First-principles data

Q: What does PBEsol+DMFT give for the (100) surface of BaNi2SnSb (P4/nmm) (4.5 Å film)?
A: The largest persistent d-electron local moment in the paramagnet is 0.136 Bohr magnetons, the maximum equal-time d-shell moment is 0.974 Bohr magnetons and the QP mass enhancement is 1.321.

Q: What does PBEsol+DMFT give for Cr2WPt (Ama2, no. 40)?
A: The largest persistent d-electron local moment in the paramagnet is 0.726 Bohr magnetons, the maximum equal-time d-shell moment is 2.166 Bohr magnetons and the QP mass enhancement is 1.596.

Task: estimate the PBEsol+DMFT result for Sc8FeCu2 (C2/m, no. 12).
Answer: largest persistent d-electron local moment in the paramagnet 0.106 Bohr magnetons, maximum equal-time d-shell moment 1.711 Bohr magnetons and QP mass enhancement 1.019

Q: What does PBEsol+DMFT give for the (100) surface of BaVNiAs2 (I-4m2, no. 119) (7.9 Å slab)?
A: The largest persistent d-electron local moment in the paramagnet is 2.123 Bohr magnetons and the maximum equal-time d-shell moment is 2.622 Bohr magnetons.

Q: What does PBEsol+DMFT give for FeCr2S4 (C2/m, no. 12)?
A: The largest persistent d-electron local moment in the paramagnet is 0.518 Bohr magnetons, the maximum equal-time d-shell moment is 2.014 Bohr magnetons and the QP mass enhancement is 1.556.

Task: estimate the PBEsol+DMFT result for AgCu2MnSe4 (I-42m, no. 121).
Answer: largest persistent d-electron local moment in the paramagnet 2.742 Bohr magnetons and maximum equal-time d-shell moment 3.147 Bohr magnetons

Task: estimate the PBEsol+DMFT result for a neutral Fe-on-Ru antisite in RuFe2Al3 (P4/mmm, no. 123) (supercell of 24 atoms).
Answer: largest persistent d-electron local moment in the paramagnet 1.465 Bohr magnetons and maximum equal-time d-shell moment 2.106 Bohr magnetons

Q: What does PBEsol+DMFT give for the (0001) surface of CrAl3 (P63/mmc) (4.5 Å film)?
A: The largest persistent d-electron local moment in the paramagnet is 2.917 Bohr magnetons and the maximum equal-time d-shell moment is 3.305 Bohr magnetons.

Q: What does PBEsol+DMFT give for Co8Al7W (Fd-3m, no. 227) (two widely spaced dopants)?
A: The largest persistent d-electron local moment in the paramagnet is 0.334 Bohr magnetons and the maximum equal-time d-shell moment is 1.386 Bohr magnetons.

Q: What does PBEsol+DMFT give for Ir2CoAl4 (R-3m, no. 166)?
A: The largest persistent d-electron local moment in the paramagnet is 0.243 Bohr magnetons and the maximum equal-time d-shell moment is 1.364 Bohr magnetons.

Q: What does PBEsol+DMFT give for ErRuAuSn (I-4m2, no. 119)?
A: The largest persistent d-electron local moment in the paramagnet is 0.259 Bohr magnetons, the maximum equal-time d-shell moment is 1.469 Bohr magnetons and the QP mass enhancement is 1.202.

Task: estimate the PBEsol+DMFT result for an Ir dopant on an As site in BaNi2As2O8 (R-3, no. 148) (1-in-8 replacement).
Answer: largest persistent d-electron local moment in the paramagnet 1.876 Bohr magnetons and maximum equal-time d-shell moment 1.910 Bohr magnetons

Q: What does PBEsol+DMFT give for La3Ni2N3P2 (I4/mmm)?
A: The largest persistent d-electron local moment in the paramagnet is 0.019 Bohr magnetons, the maximum equal-time d-shell moment is 0.782 Bohr magnetons and the QP mass enhancement is 1.026.

Q: What does PBEsol+DMFT give for a neutral vacant N site (site 2 of 8) in HfTa2Nb5N8 (P1, no. 1) (supercell of 32 atoms)?
A: The largest persistent d-electron local moment in the paramagnet is 0.067 Bohr magnetons and the maximum equal-time d-shell moment is 1.611 Bohr magnetons.

Q: What does PBEsol+DMFT give for a neutral vacant Au site (14-fold site) in Ti3Au4 (I4/mmm, no. 139) (supercell of 35 atoms)?
A: The largest persistent d-electron local moment in the paramagnet is 0.500 Bohr magnetons and the maximum equal-time d-shell moment is 1.705 Bohr magnetons.

Q: What does PBEsol+DMFT give for a neutral Si vacancy (site 2 of 2) in BaSr2Mn2Si4O14 (C2) (46-atom cell)?
A: The largest persistent d-electron local moment in the paramagnet is 3.913 Bohr magnetons and the maximum equal-time d-shell moment is 4.001 Bohr magnetons.